{"formula": "low-density a-InGaZnO4 (ρ = 5.53 g/cm³)", "case": "O atom (bonded to 2 Ga and 1 Zn; 3.62 Å from the defect) at an O vacancy (charge +2; the missing O was bonded to 2 Ga and 2 Zn; nearest metals Zn at 2.1 Å, Ga at 2.3 Å, Ga at 2.4 Å, Zn at 2.4 Å and Ga at 2.9 Å)", "xc": "r2SCAN meta-GGA", "remark": "such values missed their lab check; a learned potential made the glass", "C_Q(¹⁷O) [MHz]": 4.76, "quadrupole asymmetry parameter η": 0.56}